DFT results

Crystal, Case, Theory, Remark, Substitution energy [eV]
Bi2Te3-type indium sesquitelluride, "Ti_In defect, 1/14 substitution", PET-OMAD-S (machine-learned potential), doubtful: it includes the strain energy of another functional's geometry, -0.95